Calculated properties

| crystal | symmetry | system | functional | remark | result |
|---|---|---|---|---|---|
| β-Ga2O3 | C2/m | Cr on Ga's site, octahedral Ga site, neutral, 3 unpaired electrons, 1e20 defects/cm³ | HSE06 (partly with r²SCAN force constants) + T-matrix and Boltzmann transport | the same calculation in r2SCAN missed its lab check; leaves out scattering by the defect's spin or reorientation | mean defect scattering rate of 1.5 THz phonons 0.22 ns⁻¹; mean defect scattering rate of 2 THz phonons 0.89 ns⁻¹; mean defect scattering rate of 3 THz phonons 3.1 ns⁻¹; mean defect scattering rate of 4 THz phonons 17 ns⁻¹; mean defect scattering rate of 6 THz phonons 40 ns⁻¹ |
| 4H-carborundum | - | Ni_{C} center, 4H, [Ni_C(k)] = 1×10²⁰ cm⁻³, q = +2, Ni atom relaxed off-site, akin to an interstitial–vacancy complex, electron–phonon scattering not included | r²SCAN + T-matrix and Boltzmann transport | this method missed its lab check on dopants that give free carriers; the defect's scattering is probably a little low | mean defect scattering rate of 2 THz phonons 1.4 ns⁻¹; mean defect scattering rate of 3 THz phonons 86 ns⁻¹; mean defect scattering rate of 4 THz phonons 60 ns⁻¹; mean defect scattering rate of 6 THz phonons 220 ns⁻¹; mean defect scattering rate of 8 THz phonons 160 ns⁻¹; mean defect scattering rate of 12 THz phonons 150 ns⁻¹ |
| wurtzite ZnO | P63mc | Be on Zn's site, neutral, 1e20 defects/cm³ | HSE06 (partly with r²SCAN force constants) + T-matrix and Boltzmann transport | the same calculation in r2SCAN missed its lab check | mean defect scattering rate of 1.5 THz phonons 1.5 ns⁻¹; mean defect scattering rate of 2 THz phonons 4.0 ns⁻¹; mean defect scattering rate of 3 THz phonons 20 ns⁻¹; mean defect scattering rate of 4 THz phonons 40 ns⁻¹ |
| wurtzite BeO | P63mc | Cl on O's site, charge +1, no free-carrier scattering, 1e20 defects/cm³ | PBEsol (partly with r²SCAN force constants) + T-matrix and Boltzmann transport | the same calculation in r2SCAN missed its lab check on dopants that give free carriers; the defect's scattering is probably a little low | mean defect scattering rate of 3 THz phonons 0.55 ns⁻¹; mean defect scattering rate of 4 THz phonons 2.3 ns⁻¹; mean defect scattering rate of 6 THz phonons 36 ns⁻¹; mean defect scattering rate of 8 THz phonons 170 ns⁻¹; mean defect scattering rate of 12 THz phonons 87 ns⁻¹; mean defect scattering rate of 16 THz phonons 95 ns⁻¹ |
| magnesia (MgO) | - | In_{Mg} center, q = +1, n_def = 1 × 10²⁰ cm⁻³, no scattering by free carriers | HSE06 (partly with r²SCAN force constants) + T-matrix and Boltzmann transport | the same calculation in r2SCAN missed its lab check on dopants that give free carriers; the defect's scattering is probably a little low | mean defect scattering rate of 2 THz phonons 1.5 ns⁻¹; mean defect scattering rate of 3 THz phonons 11 ns⁻¹; mean defect scattering rate of 4 THz phonons 86 ns⁻¹; mean defect scattering rate of 6 THz phonons 150 ns⁻¹; mean defect scattering rate of 8 THz phonons 56 ns⁻¹; mean defect scattering rate of 12 THz phonons 150 ns⁻¹ |
| c-boron nitride | - | P_{B} center, defect charge +1, spin moment 1 μB, 1×10²⁰ defects per cm³, phonon-electron scattering not included | PBEsol (partly with r²SCAN force constants) + T-matrix and Boltzmann transport | the same calculation in r2SCAN missed its lab check on dopants that give free carriers; the defect's scattering is probably a little low; leaves out scattering by the defect's spin or reorientation | mean defect scattering rate of 3 THz phonons 0.12 ns⁻¹; mean defect scattering rate of 4 THz phonons 0.39 ns⁻¹; mean defect scattering rate of 6 THz phonons 2.5 ns⁻¹; mean defect scattering rate of 8 THz phonons 13 ns⁻¹; mean defect scattering rate of 12 THz phonons 180 ns⁻¹; mean defect scattering rate of 16 THz phonons 120 ns⁻¹ |
| diamond (carbon) | - | Be_{C} center, q = -2, n_def = 1 × 10²⁰ cm⁻³, no scattering by free carriers | PBEsol (partly with r²SCAN force constants) + T-matrix and Boltzmann transport | the same calculation in r2SCAN missed its lab check on dopants that give free carriers; from a small supercell, whose images affect the defect strongly | mean defect scattering rate of 4 THz phonons 0.062 ns⁻¹; mean defect scattering rate of 6 THz phonons 0.32 ns⁻¹; mean defect scattering rate of 8 THz phonons 1.1 ns⁻¹; mean defect scattering rate of 12 THz phonons 7.4 ns⁻¹; mean defect scattering rate of 16 THz phonons 53 ns⁻¹; mean defect scattering rate of 24 THz phonons 53 ns⁻¹ |
| IGZO (ZnInGaO4) | #160 | Fe_{i} center, ordered cell, 1 × 10²⁰ defects per cm³, each with charge +3 and 5 unpaired electrons, no phonon scattering by free carriers | r²SCAN + T-matrix and Boltzmann transport | this method missed its lab check on dopants that give free carriers; the defect's scattering is probably a little low; leaves out scattering by the defect's spin or reorientation; the real, disordered material conducts heat much less well | mean defect scattering rate of 0.5 THz phonons 0.059 ns⁻¹; mean defect scattering rate of 1 THz phonons 1.0 ns⁻¹; mean defect scattering rate of 1.5 THz phonons 7.8 ns⁻¹; mean defect scattering rate of 2 THz phonons 110 ns⁻¹; mean defect scattering rate of 3 THz phonons 130 ns⁻¹; mean defect scattering rate of 4 THz phonons 160 ns⁻¹ |
| zinc blende boron monoarsenide | - | Al_{i} center, q = +1, n_def = 1 × 10²⁰ cm⁻³, no scattering by free carriers | PBEsol (partly with r²SCAN force constants) + T-matrix and Boltzmann transport | the same calculation in r2SCAN missed its lab check on dopants that give free carriers; rough, as its electronic state depends on the k-points; the force constants are rough | mean defect scattering rate of 1.5 THz phonons 0.51 ns⁻¹; mean defect scattering rate of 2 THz phonons 1.9 ns⁻¹; mean defect scattering rate of 3 THz phonons 17 ns⁻¹; mean defect scattering rate of 4 THz phonons 99 ns⁻¹; mean defect scattering rate of 6 THz phonons 120 ns⁻¹; mean defect scattering rate of 8 THz phonons 69 ns⁻¹ |
| zinc-blende AlAs | F-43m | Sn on Al's site, charge +1, no free-carrier scattering, 1e20 defects/cm³ | PBEsol (partly with r²SCAN force constants) + T-matrix and Boltzmann transport | the same calculation in r2SCAN missed its lab check on dopants that give free carriers; the defect's scattering is probably a little low | mean defect scattering rate of 0.5 THz phonons 0.034 ns⁻¹; mean defect scattering rate of 1 THz phonons 0.86 ns⁻¹; mean defect scattering rate of 1.5 THz phonons 12 ns⁻¹; mean defect scattering rate of 2 THz phonons 100 ns⁻¹; mean defect scattering rate of 3 THz phonons 39 ns⁻¹; mean defect scattering rate of 4 THz phonons 27 ns⁻¹ |
| indium(III) nitride (InN) | - | Mg_{In} center, q = -1, n_def = 1 × 10²⁰ cm⁻³, no scattering by free carriers | r²SCAN + T-matrix and Boltzmann transport | this method missed its lab check on dopants that give free carriers; the defect's scattering is probably a little low | mean defect scattering rate of 0.5 THz phonons 0.014 ns⁻¹; mean defect scattering rate of 1 THz phonons 0.22 ns⁻¹; mean defect scattering rate of 1.5 THz phonons 1.1 ns⁻¹; mean defect scattering rate of 2 THz phonons 3.3 ns⁻¹; mean defect scattering rate of 3 THz phonons 30 ns⁻¹; mean defect scattering rate of 4 THz phonons 57 ns⁻¹ |
| β-trisilicon tetranitride | - | In_{Si} center, q = -3, In relaxed into a vacancy–In_i-like complex, phonon–electron scattering omitted, n_def = 1 × 10^20 cm^-3 | r²SCAN + T-matrix and Boltzmann transport | this method missed its lab check on dopants that give free carriers; the defect's scattering is probably a little low; this method makes the pure crystal's conductivity far too high | mean defect scattering rate of 2 THz phonons 5.2 ns⁻¹; mean defect scattering rate of 3 THz phonons 210 ns⁻¹; mean defect scattering rate of 4 THz phonons 62 ns⁻¹; mean defect scattering rate of 6 THz phonons 140 ns⁻¹; mean defect scattering rate of 8 THz phonons 220 ns⁻¹; mean defect scattering rate of 12 THz phonons 210 ns⁻¹ |
| zinc-blende GeSi | F-43m | Fe on Ge's site, ordered model, neutral, 1e20 defects/cm³ | r²SCAN + T-matrix and Boltzmann transport | this method missed its lab check; the real, disordered material conducts heat much less well | mean defect scattering rate of 0.5 THz phonons 0.011 ns⁻¹; mean defect scattering rate of 1 THz phonons 0.18 ns⁻¹; mean defect scattering rate of 1.5 THz phonons 0.90 ns⁻¹; mean defect scattering rate of 2 THz phonons 3.1 ns⁻¹; mean defect scattering rate of 3 THz phonons 19 ns⁻¹; mean defect scattering rate of 4 THz phonons 26 ns⁻¹ |
| elemental silicon (Si) | - | Ir_{Si} center, q = +1, n_def = 1 × 10²⁰ cm⁻³, no scattering by free carriers | r²SCAN + T-matrix and Boltzmann transport | this method missed its lab check on dopants that give free carriers | mean defect scattering rate of 1 THz phonons 1.3 ns⁻¹; mean defect scattering rate of 1.5 THz phonons 12 ns⁻¹; mean defect scattering rate of 2 THz phonons 150 ns⁻¹; mean defect scattering rate of 3 THz phonons 130 ns⁻¹; mean defect scattering rate of 4 THz phonons 82 ns⁻¹; mean defect scattering rate of 6 THz phonons 90 ns⁻¹ |
| indium(III) phosphide (InP) | - | Nb_{In} center, q = +2, n_def = 1 × 10²⁰ cm⁻³, no scattering by free carriers | HSE06 (partly with r²SCAN force constants) + T-matrix and Boltzmann transport | the same calculation in r2SCAN missed its lab check on dopants that give free carriers; the defect's scattering is probably a little low; from a small supercell, whose images affect the defect strongly | mean defect scattering rate of 0.5 THz phonons 0.069 ns⁻¹; mean defect scattering rate of 1 THz phonons 1.8 ns⁻¹; mean defect scattering rate of 1.5 THz phonons 19 ns⁻¹; mean defect scattering rate of 2 THz phonons 55 ns⁻¹; mean defect scattering rate of 3 THz phonons 78 ns⁻¹ |
| monoclinic hafnium dioxide | #14 | Sn_{Hf} center, q = -2, n_def = 1 × 10²⁰ cm⁻³, no scattering by free carriers | r²SCAN + T-matrix and Boltzmann transport | this method missed its lab check on dopants that give free carriers; the defect's scattering is probably a little low; the host's anharmonic force constants fit less well than usual | mean defect scattering rate of 1.5 THz phonons 5.6 ns⁻¹; mean defect scattering rate of 2 THz phonons 18 ns⁻¹; mean defect scattering rate of 3 THz phonons 50 ns⁻¹; mean defect scattering rate of 4 THz phonons 62 ns⁻¹; mean defect scattering rate of 6 THz phonons 80 ns⁻¹; mean defect scattering rate of 8 THz phonons 130 ns⁻¹ |
| aluminium antimonide (AlSb) | - | Si_{Al} center, q = +1, n_def = 1 × 10²⁰ cm⁻³, no scattering by free carriers | PBEsol (partly with r²SCAN force constants) + T-matrix and Boltzmann transport | the same calculation in r2SCAN missed its lab check on dopants that give free carriers; the defect's scattering is probably a little low | mean defect scattering rate of 0.5 THz phonons 0.0059 ns⁻¹; mean defect scattering rate of 1 THz phonons 0.16 ns⁻¹; mean defect scattering rate of 1.5 THz phonons 5.8 ns⁻¹; mean defect scattering rate of 2 THz phonons 23 ns⁻¹; mean defect scattering rate of 3 THz phonons 17 ns⁻¹ |
| baddeleyite (zirconium oxide) | - | Ga_{Zr} center, q = -1, n_def = 1 × 10²⁰ cm⁻³, no scattering by free carriers | r²SCAN + T-matrix and Boltzmann transport | this method missed its lab check on dopants that give free carriers; the defect's scattering is probably a little low; the host's anharmonic force constants fit less well than usual | mean defect scattering rate of 1.5 THz phonons 1.9 ns⁻¹; mean defect scattering rate of 2 THz phonons 6.9 ns⁻¹; mean defect scattering rate of 3 THz phonons 74 ns⁻¹; mean defect scattering rate of 4 THz phonons 84 ns⁻¹; mean defect scattering rate of 6 THz phonons 74 ns⁻¹; mean defect scattering rate of 8 THz phonons 110 ns⁻¹ |
| diamond-cubic Ge | Fd-3m | Bi on Ge's site, charge +1, no free-carrier scattering, 1e20 defects/cm³ | PBEsol (partly with r²SCAN force constants) + T-matrix and Boltzmann transport | the same calculation in r2SCAN missed its lab check on dopants that give free carriers; the host's gap nearly or wholly closes in this functional | mean defect scattering rate of 0.5 THz phonons 0.065 ns⁻¹; mean defect scattering rate of 1 THz phonons 2.5 ns⁻¹; mean defect scattering rate of 1.5 THz phonons 140 ns⁻¹; mean defect scattering rate of 2 THz phonons 40 ns⁻¹; mean defect scattering rate of 3 THz phonons 36 ns⁻¹; mean defect scattering rate of 4 THz phonons 18 ns⁻¹ |
| gallium(III) arsenide (GaAs) | - | Cu_{Ga} center, q = -2, n_def = 1 × 10²⁰ cm⁻³, no scattering by free carriers | HSE06 (partly with r²SCAN force constants) + T-matrix and Boltzmann transport | the same calculation in r2SCAN missed its lab check on dopants that give free carriers; the defect's scattering is probably a little low; the change in the bonds probably reaches beyond the atoms calculated | mean defect scattering rate of 0.5 THz phonons 0.012 ns⁻¹; mean defect scattering rate of 1 THz phonons 0.23 ns⁻¹; mean defect scattering rate of 1.5 THz phonons 2.0 ns⁻¹; mean defect scattering rate of 2 THz phonons 15 ns⁻¹; mean defect scattering rate of 3 THz phonons 30 ns⁻¹; mean defect scattering rate of 4 THz phonons 1.6 ns⁻¹ |
| α-Al2O3 | R-3c | La on Al's site, neutral, La relaxed off the site, 1e20 defects/cm³ | HSE06 (partly with r²SCAN force constants) + T-matrix and Boltzmann transport | the same calculation in r2SCAN missed its lab check | mean defect scattering rate of 2 THz phonons 2.9 ns⁻¹; mean defect scattering rate of 3 THz phonons 51 ns⁻¹; mean defect scattering rate of 4 THz phonons 340 ns⁻¹; mean defect scattering rate of 6 THz phonons 140 ns⁻¹; mean defect scattering rate of 8 THz phonons 160 ns⁻¹; mean defect scattering rate of 12 THz phonons 230 ns⁻¹ |
| gallium(III) nitride (GaN) | - | Sb_{Ga} center, N_defect = 1E+20 cm-3, zero defect charge | r²SCAN + T-matrix and Boltzmann transport | this method missed its lab check | mean defect scattering rate of 1 THz phonons 0.30 ns⁻¹; mean defect scattering rate of 1.5 THz phonons 2.5 ns⁻¹; mean defect scattering rate of 2 THz phonons 20 ns⁻¹; mean defect scattering rate of 3 THz phonons 140 ns⁻¹; mean defect scattering rate of 4 THz phonons 77 ns⁻¹; mean defect scattering rate of 6 THz phonons 66 ns⁻¹ |
| gallium(III) phosphide (GaP) | - | Sb_{Ga} center, q = +2, n_def = 1 × 10²⁰ cm⁻³, no scattering by free carriers | HSE06 (partly with r²SCAN force constants) + T-matrix and Boltzmann transport | the same calculation in r2SCAN missed its lab check on dopants that give free carriers; the defect's scattering is probably a little low | mean defect scattering rate of 0.5 THz phonons 0.0063 ns⁻¹; mean defect scattering rate of 1 THz phonons 0.12 ns⁻¹; mean defect scattering rate of 1.5 THz phonons 0.75 ns⁻¹; mean defect scattering rate of 2 THz phonons 3.7 ns⁻¹; mean defect scattering rate of 3 THz phonons 46 ns⁻¹ |
| zinc blende boron monophosphide | #216 | Ge_{B} center, q = +1, n_def = 1 × 10²⁰ cm⁻³, no scattering by free carriers | HSE06 (partly with r²SCAN force constants) + T-matrix and Boltzmann transport | the same calculation in r2SCAN missed its lab check on dopants that give free carriers; from a small supercell, whose images affect the defect strongly | mean defect scattering rate of 1.5 THz phonons 0.16 ns⁻¹; mean defect scattering rate of 2 THz phonons 0.59 ns⁻¹; mean defect scattering rate of 3 THz phonons 4.9 ns⁻¹; mean defect scattering rate of 4 THz phonons 44 ns⁻¹; mean defect scattering rate of 6 THz phonons 140 ns⁻¹; mean defect scattering rate of 8 THz phonons 99 ns⁻¹ |
| indium(III) arsenide (InAs) | - | Hf_{In} center, q = +1, n_def = 1 × 10²⁰ cm⁻³, no scattering by free carriers | PBEsol (partly with r²SCAN force constants) + T-matrix and Boltzmann transport | the same calculation in r2SCAN missed its lab check on dopants that give free carriers; the defect's scattering is probably a little low; the host's gap nearly or wholly closes in this functional | mean defect scattering rate of 0.5 THz phonons 0.23 ns⁻¹; mean defect scattering rate of 1 THz phonons 11 ns⁻¹; mean defect scattering rate of 1.5 THz phonons 45 ns⁻¹; mean defect scattering rate of 2 THz phonons 21 ns⁻¹ |
| zinc blende aluminium phosphide | #216 | O_{P} center, charge state -1, off-center O, free-carrier scattering neglected, defect concentration 1×10²⁰ cm⁻³ | HSE06 (partly with r²SCAN force constants) + T-matrix and Boltzmann transport | the same calculation in r2SCAN missed its lab check on dopants that give free carriers; the defect's scattering is probably a little low | mean defect scattering rate of 1 THz phonons 0.25 ns⁻¹; mean defect scattering rate of 1.5 THz phonons 1.4 ns⁻¹; mean defect scattering rate of 2 THz phonons 5.6 ns⁻¹; mean defect scattering rate of 3 THz phonons 60 ns⁻¹; mean defect scattering rate of 4 THz phonons 99 ns⁻¹; mean defect scattering rate of 6 THz phonons 130 ns⁻¹ |